Simulation summary

crystal & space group & system & method & result \\
\hline
Cr$_{2}$SiMoC$_{4}$ & P3m1, no. 156 & - & BLYP & density of states within about 0.2 eV of the Fermi energy 0.593 states/eV per atom; spin polarisation near the Fermi level 25.53 %; largest on-site spin moment 1.935 μ_B \\
Ni4AuSn3 & P4/mmm & - & r2SCAN & density of states within about 0.2 eV of the Fermi energy 0.421 states/eV per atom \\
SnTaS$_{3}$Se & P3m1, no. 156 & - & rVV10 & density of states within about 0.2 eV of the Fermi energy 0.385 states/eV per atom \\
BaSrCuAg & F$\bar{4}$3m, no. 216 & - & PBEsol & density of states within about 0.2 eV of the Fermi energy 0.759 states/eV per atom; average Fermi velocity 4.815 10⁵ m/s; arithmetic mean of the Voigt and Reuss shear moduli 15.25 GPa; Young's modulus (Voigt–Reuss–Hill average) 39.24 GPa; single-crystal elastic constant C11 49.94 GPa; single-crystal elastic constant C12 20.94 GPa \\
ZrNi$_{2}$Ge & P6$_{3}$/mmc, no. 194 & - & r2SCAN & density of states within about 0.2 eV of the Fermi energy 0.704 states/eV per atom \\
Pd4Au4Ge & I4/mmm & - & r2SCAN & density of states within about 0.2 eV of the Fermi energy 0.370 states/eV per atom \\
D1a Ni$_{4}$W & - & - & r2SCAN & density of states within about 0.2 eV of the Fermi energy 0.873 states/eV per atom \\
Sr$_{2}$BaIn & P4mm, no. 99 & - & r2SCAN & density of states within about 0.2 eV of the Fermi energy 0.747 states/eV per atom; average Fermi velocity 3.384 10⁵ m/s \\
HfTaB$_{4}$ & Immm, no. 71 & - & BEEF-vdW & density of states within about 0.2 eV of the Fermi energy 0.237 states/eV per atom \\
Sc2PdAg & Fm-3m & - & TPSS & density of states within about 0.2 eV of the Fermi energy 0.809 states/eV per atom; average Fermi velocity 4.755 10⁵ m/s \\
ThSi2-type YSi2 & I41/amd & +1.5% biaxial strain in the (001) plane & r²SCAN-L & density of states within about 0.2 eV of the Fermi energy 0.449 states/eV per atom; strain energy per atom 2.031 meV atom⁻¹; average in-plane normal stress (+ tensile, − compressive) 0.924 GPa \\
Zn$_{3}$Ir & I4/mmm, no. 139 & same cell size and shape as Zn$_{3}$Al & LDA & density of states within about 0.2 eV of the Fermi energy 0.382 states/eV per atom; average Fermi velocity 6.716 10⁵ m/s \\
Ni$_{2}$Ge (dinickel germanide) & Pmmn, no. 59 & - & r²SCAN+rVV10 & density of states within about 0.2 eV of the Fermi energy 0.386 states/eV per atom; directionally averaged bare plasma frequency 4.160 eV; ρ$_{0λ}$ averaged over transport directions 14.01 10⁻¹⁶ Ω m² \\
WRu$_{2}$Ni & P4/mmm, no. 123 & - & r²SCAN+rVV10 & density of states within about 0.2 eV of the Fermi energy 0.514 states/eV per atom; average Fermi velocity 5.096 10⁵ m/s \\
HfInSe & P4/nmm, no. 129 & - & PBEsol & density of states within about 0.2 eV of the Fermi energy 0.405 states/eV per atom; directionally averaged bare plasma frequency 4.592 eV; free-carrier plasma energy in the ab plane 5.459 eV; c-axis Drude plasma frequency 1.913 eV; ρ$_{0λ}$ averaged over transport directions 16.89 10⁻¹⁶ Ω m²; ab-plane ρ × λ 12.73 10⁻¹⁶ Ω m² \\
SrMgCuSi$_{2}$ & I$\bar{4}$m2, no. 119 & - & HSE06 & density of states within about 0.2 eV of the Fermi energy 0.186 states/eV per atom \\